Computed values

rev-vdW-DF2 with HSE06 band edges run on As2Se3 (space group C2/m), Sn on As's site, on the 4i site with 6 Se neighbours at a mean 2.68 Å, with the pure elements as reservoirs (remark: not checked against measurements) finished: ΔH_f (E_F = E_VBM + E_g/2) = -0.39 eV, favored charge state for the Fermi level at the gap center = 1 e
r2SCAN+rVV10 with HSE06 band edges run on 2H-WSe2, Pt at an interstitial site (Pt(i)), using elemental reference phases for the atomic chemical potentials (remark: a lower state may be missing; not checked against measurements) finished: ΔH_f (E_F = E_VBM + E_g/2) = 2.26 eV, favored charge state for the Fermi level at the gap center = 0.00 e
rev-vdW-DF2 with HSE06 band edges run on wurtzite GaN (space group P63mc), interstitial Mn, with the pure elements as reservoirs (remark: a lower state may be missing; not checked against measurements) finished: ΔH_f (E_F = E_VBM + E_g/2) = 4.44 eV, favored charge state for the Fermi level at the gap center = 2 e
HSE run on zinc-blende AlAs, Fe incorporated on the Al sublattice (Fe(Al)), using elemental reference phases for the atomic chemical potentials (remark: a hybrid suits this metal reservoir poorly; not checked against measurements) finished: ΔH_f (E_F = E_VBM + E_g/2) = 1.47 eV, favored charge state for the Fermi level at the gap center = -1 e, formation energy (charge 0, Fermi level at VBM) = 1.67 eV, formation energy (charge -1, Fermi level at VBM) = 2.52 eV
HSE run on ordered In0.75Al0.25As (space group #215), Y incorporated on the In sublattice (Y(In)), chemically ordered alloy, elemental reservoirs (Δμ_i = 0 for all species) (remark: a hybrid suits this metal reservoir poorly; not checked against measurements) finished: ΔH_f (E_F = E_VBM + E_g/2) = -1.18 eV, favored charge state for the Fermi level at the gap center = 0.00 e, formation energy (charge 0, Fermi level at VBM) = -1.18 eV
r2SCAN with HSE06 band edges run on CuAu-I Ga0.5Al0.5As, Si at an interstitial site (Si(i)), chemically ordered alloy, elemental reservoirs (Δμ_i = 0 for all species) (remark: a lower state may be missing; not checked against measurements) finished: ΔH_f (E_F = E_VBM + E_g/2) = 4.05 eV, favored charge state for the Fermi level at the gap center = 0.00 e
rev-vdW-DF2 with HSE06 band edges run on Ta3N5 (space group Cmcm), interstitial Al, with the pure elements as reservoirs (remark: a lower state may be missing; not checked against measurements) finished: ΔH_f (E_F = E_VBM + E_g/2) = -1.66 eV, favored charge state for the Fermi level at the gap center = 3 e
HSE run on ZrO2 (space group P42/nmc), interstitial Cu, with the pure elements as reservoirs (remark: a lower state may be missing; not checked against measurements) finished: ΔH_f (E_F = E_VBM + E_g/2) = 2.65 eV, favored charge state for the Fermi level at the gap center = 1 e, formation energy (charge +3, Fermi level at VBM) = -3.77 eV, formation energy (charge +2, Fermi level at VBM) = -2.61 eV, formation energy (charge +1, Fermi level at VBM) = -0.22 eV, formation energy (charge -1, Fermi level at VBM) = 10.07 eV
HSE run on rhombohedral Sb2Te3 (space group #166), Cl incorporated on the Te sublattice (Cl(Te)), at the 3a Wyckoff position, CN = 6 (Sb), d_avg = 3.17 Å, Δμ_i = 0 for all exchanged species, referenced to the pure elements (remark: an unsure finite-size correction; not checked against measurements) finished: ΔH_f (E_F = E_VBM + E_g/2) = -0.59 eV, favored charge state for the Fermi level at the gap center = 1 e, formation energy (charge +1, Fermi level at VBM) = -0.80 eV
rev-vdW-DF2 with HSE06 band edges run on zinc-blende BN, P incorporated on the B sublattice (P(B)), using elemental reference phases for the atomic chemical potentials (remark: an unsure finite-size correction; not checked against measurements) finished: ΔH_f (E_F = E_VBM + E_g/2) = 6.58 eV, favored charge state for the Fermi level at the gap center = 2 e
r2SCAN with HSE06 band edges run on zinc-blende Ge0.5Si0.5 (space group #216), N at an interstitial site (N(i)), using elemental reference phases for the atomic chemical potentials (remark: a lower state may be missing; not checked against measurements) finished: ΔH_f (E_F = E_VBM + E_g/2) = 1.73 eV, favored charge state for the Fermi level at the gap center = 0.00 e
rev-vdW-DF2 with HSE06 band edges run on orthorhombic PbZrO3, Er incorporated on the Zr sublattice (Er(Zr)), using elemental reference phases for the atomic chemical potentials (remark: the guest's 4f shell is frozen; not checked against measurements) finished: ΔH_f (E_F = E_VBM + E_g/2) = 0.91 eV, favored charge state for the Fermi level at the gap center = -1 e
HSE run on c-BP, Mg incorporated on the B sublattice (Mg(B)), using elemental reference phases for the atomic chemical potentials (remark: not checked against measurements) finished: ΔH_f (E_F = E_VBM + E_g/2) = 4.25 eV, favored charge state for the Fermi level at the gap center = -1 e, formation energy (charge +1, Fermi level at VBM) = 4.55 eV, formation energy (charge 0, Fermi level at VBM) = 4.67 eV, formation energy (charge -1, Fermi level at VBM) = 5.23 eV
rev-vdW-DF2 with HSE06 band edges run on ordered Hf0.5Zr0.5O2 (space group #4), W incorporated on the Hf sublattice (W(Hf)), chemically ordered alloy, elemental reservoirs (Δμ_i = 0 for all species) (remark: not checked against measurements) finished: ΔH_f (E_F = E_VBM + E_g/2) = 5.02 eV, favored charge state for the Fermi level at the gap center = 2 e
rev-vdW-DF2 with HSE06 band edges run on ordered Ge0.25Si0.75 (space group #115), H at an interstitial site (H(i)), chemically ordered alloy, elemental reservoirs (Δμ_i = 0 for all species) (remark: a lower state may be missing; not checked against measurements) finished: ΔH_f (E_F = E_VBM + E_g/2) = 1.38 eV, favored charge state for the Fermi level at the gap center = -1 e
r2SCAN with HSE06 band edges run on Cu2O (space group Pn-3m), Ni on Cu's site, with the pure elements as reservoirs (remark: not checked against measurements) finished: ΔH_f (E_F = E_VBM + E_g/2) = 0.37 eV, favored charge state for the Fermi level at the gap center = 0.00 e
HSE run on Si2ON2 (space group Cmc21), interstitial Cu, with the pure elements as reservoirs (remark: a lower state may be missing; not checked against measurements) finished: ΔH_f (E_F = E_VBM + E_g/2) = 2.39 eV, favored charge state for the Fermi level at the gap center = 1 e, formation energy (charge +1, Fermi level at VBM) = -0.90 eV, formation energy (charge -1, Fermi level at VBM) = 8.67 eV
r2SCAN with HSE06 band edges run on ordered Sc0.125Al0.875N (space group #8), Ta at an interstitial site (Ta(i)), chemically ordered alloy, elemental reservoirs (Δμ_i = 0 for all species) (remark: a lower state may be missing; an unsure finite-size correction; not checked against measurements) finished: ΔH_f (E_F = E_VBM + E_g/2) = 7.26 eV, favored charge state for the Fermi level at the gap center = 3 e
HSE run on 2H-MoS2 (space group #194), Rh incorporated on the Mo sublattice (Rh(Mo)), using elemental reference phases for the atomic chemical potentials (remark: a hybrid suits this metal reservoir poorly; not checked against measurements) finished: ΔH_f (E_F = E_VBM + E_g/2) = 3.88 eV, favored charge state for the Fermi level at the gap center = -1 e, formation energy (charge +1, Fermi level at VBM) = 3.65 eV, formation energy (charge 0, Fermi level at VBM) = 3.93 eV, formation energy (charge -1, Fermi level at VBM) = 4.60 eV
r2SCAN with HSE06 band edges run on 4H-SiC, Al at an interstitial site (Al(i)), using elemental reference phases for the atomic chemical potentials (remark: a lower state may be missing; an unsure finite-size correction; not checked against measurements) finished: ΔH_f (E_F = E_VBM + E_g/2) = 5.91 eV, favored charge state for the Fermi level at the gap center = 3 e
r2SCAN with HSE06 band edges run on zinc-blende GaAs (space group #216), Ar at an interstitial site (Ar(i)), using elemental reference phases for the atomic chemical potentials (remark: a lower state may be missing; not checked against measurements) finished: ΔH_f (E_F = E_VBM + E_g/2) = 4.79 eV, favored charge state for the Fermi level at the gap center = 0.00 e
HSE run on wurtzite AlN (space group #186), Co at an interstitial site (Co(i)), using elemental reference phases for the atomic chemical potentials (remark: a lower state may be missing; a hybrid suits this metal reservoir poorly; not checked against measurements) finished: ΔH_f (E_F = E_VBM + E_g/2) = 4.23 eV, favored charge state for the Fermi level at the gap center = 1 e, formation energy (charge +3, Fermi level at VBM) = -0.01 eV, formation energy (charge +2, Fermi level at VBM) = 0.03 eV, formation energy (charge +1, Fermi level at VBM) = 1.43 eV, formation energy (charge 0, Fermi level at VBM) = 5.80 eV
r2SCAN with HSE06 band edges run on α-TeO2 (space group #92), Mo incorporated on the Te sublattice (Mo(Te)), using elemental reference phases for the atomic chemical potentials (remark: not checked against measurements) finished: ΔH_f (E_F = E_VBM + E_g/2) = -1.80 eV, favored charge state for the Fermi level at the gap center = 2 e
HSE run on ordered Ga0.125Al0.875N (space group #8), Ta incorporated on the Al sublattice (Ta(Al)), chemically ordered alloy, 4b position with a first shell of 4 N at a mean radius of 1.89 Å, each μ fixed at its elemental-phase value (remark: a hybrid suits this metal reservoir poorly; not checked against measurements) finished: ΔH_f (E_F = E_VBM + E_g/2) = 2.50 eV, favored charge state for the Fermi level at the gap center = 2 e, formation energy (charge +2, Fermi level at VBM) = -2.73 eV, formation energy (charge +1, Fermi level at VBM) = 0.56 eV, formation energy (charge 0, Fermi level at VBM) = 4.56 eV, formation energy (charge -1, Fermi level at VBM) = 9.75 eV
rev-vdW-DF2 with HSE06 band edges run on zinc-blende InP (space group #216), O at an interstitial site (O(i)), using elemental reference phases for the atomic chemical potentials (remark: a lower state may be missing; not checked against measurements) finished: ΔH_f (E_F = E_VBM + E_g/2) = -1.24 eV, favored charge state for the Fermi level at the gap center = 0.00 e
r2SCAN with HSE06 band edges run on rutile SnO2 (space group #136), Mo incorporated on the Sn sublattice (Mo(Sn)), using elemental reference phases for the atomic chemical potentials (remark: not checked against measurements) finished: ΔH_f (E_F = E_VBM + E_g/2) = -1.66 eV, favored charge state for the Fermi level at the gap center = 2 e
r2SCAN with HSE06 band edges run on cubic AlP, Be incorporated on the Al sublattice (Be(Al)), using elemental reference phases for the atomic chemical potentials (remark: not checked against measurements) finished: ΔH_f (E_F = E_VBM + E_g/2) = 1.28 eV, favored charge state for the Fermi level at the gap center = -1 e
rev-vdW-DF2 with HSE06 band edges run on cubic Sc2O3 (space group #206), Cu at an interstitial site (Cu(i)), using elemental reference phases for the atomic chemical potentials (remark: a lower state may be missing; not checked against measurements) finished: ΔH_f (E_F = E_VBM + E_g/2) = 3.00 eV, favored charge state for the Fermi level at the gap center = 1 e
HSE run on A-type La2O3, Zn incorporated on the La sublattice (Zn(La)), using elemental reference phases for the atomic chemical potentials (remark: a hybrid suits this metal reservoir poorly; not checked against measurements) finished: ΔH_f (E_F = E_VBM + E_g/2) = 5.71 eV, favored charge state for the Fermi level at the gap center = -1 e, formation energy (charge +1, Fermi level at VBM) = 5.68 eV, formation energy (charge -1, Fermi level at VBM) = 8.35 eV, formation energy (charge -3, Fermi level at VBM) = 17.50 eV
r2SCAN with HSE06 band edges run on β-Si3N4, Be incorporated on the Si sublattice (Be(Si)), using elemental reference phases for the atomic chemical potentials (remark: not checked against measurements) finished: ΔH_f (E_F = E_VBM + E_g/2) = 0.84 eV, favored charge state for the Fermi level at the gap center = -2 e
r2SCAN+rVV10 with HSE06 band edges run on 2H-MoTe2, P incorporated on the Mo sublattice (P(Mo)), using elemental reference phases for the atomic chemical potentials (remark: not checked against measurements) finished: ΔH_f (E_F = E_VBM + E_g/2) = 3.06 eV, favored charge state for the Fermi level at the gap center = 0.00 e
r2SCAN with HSE06 band edges run on β-Ga2O3 (space group #12), Y incorporated on the Ga sublattice (Y(Ga)), at the 4i position with 6 O nearest neighbours, average bond length 2.00 Å, with elemental reservoirs (remark: not checked against measurements) finished: ΔH_f (E_F = E_VBM + E_g/2) = -3.50 eV, favored charge state for the Fermi level at the gap center = 0.00 e